DFT results

formula  system  theory  remark  C_Q (e²qQ/h) of ¹⁷O [MHz]  quadrupolar asymmetry parameter ηQ
amorphous InGaZnO4 (cooled at 3 K/ps)  O atom (bonded to 1 In, 1 Ga and 2 Zn; 2.87 Å from the defect) at an O vacancy holding one H (charge +1; as H on metal; the missing O was bonded to 2 Ga and 2 Zn; nearest metals Zn at 1.6 Å, Zn at 2.2 Å, Ga at 2.3 Å, Ga at 2.6 Å and Ga at 3.5 Å)  r2SCAN  such values missed their lab check; a learned potential made the glass  -2.94  0.22